Within hybrid DFT (HSE06), the (010) surface of SrGaSb (space group Pnma) (9.7 Å film) is found to have an electron affinity of 3.47 eV. The (100) surface of Cs2HfCl4Br2 (space group C2/m) (12.7 Å film) was studied in DFT-PBEsol, where its electron affinity equals 2.39 eV. The (110) surface of Ag2HgGeS2Te2 (space group Fmm2) (15.0 Å film) was studied in hybrid DFT (HSE06), where its electron affinity equals 4.17 eV. A sheet of TiCrCl6 was studied in SOGGA, where its electron affinity equals 4.94 eV. Within hybrid DFT (HSE06), the (001) surface plane of pyrite-type GeN2 (space group Pa-3) (11.7 Å film) is found to have an electron affinity of 3.07 eV. Within DFT (r2SCAN), the (100) surface plane of SrBe2N2 (space group I4/mcm) (5.6 Å film) is found to have an electron affinity of 2.63 eV. The (001) surface plane of marrite (AgPbAsS3) (7.2 Å film) was studied in hybrid DFT (HSE06), where its electron affinity equals 3.36 eV. The (11-20) surface of In3Ga2As2Sb3 (space group R3m) (4.4 Å film) was studied in hybrid DFT (HSE06), where its electron affinity equals 3.51 eV. Within DFT (LDA), the (001) surface plane of GeSi2 (space group Pmna) (11.0 Å film, hydrogen-capped) is found to have an electron affinity of 3.96 eV. Within mTASK, a two-dimensional crystal of Pt2Se3Te (space group C2/m) (2 layers) is found to have an electron affinity of 4.06 eV. The (11-20) surface of GaAl3As3Sb (space group P3m1) (6.1 Å film) was studied in HISS, where its electron affinity equals 4.34 eV. Within MS0, the (001) surface plane of Pb4S3Se (space group P21/m) (11.9 Å film) is found to have an electron affinity of 3.06 eV. A two-dimensional crystal of WMo2Se4Te2 (space group Cm) (1 layer) was studied in N12-SX (remark: doubtful), where its electron affinity equals 3.77 eV. A two-dimensional crystal of WTe2 (space group P-6m2) (2 layers) was studied in DFT (r2SCAN), where its electron affinity equals 3.67 eV. Within mBEEF, the (010) surface of InAl3P4 (space group Cm) (9.8 Å film) is found to have an electron affinity of 3.87 eV. Within BEEF-vdW, the (010) surface of Tl3SeF (space group P21/m) (4.2 Å film) is found to have an electron affinity of 2.56 eV.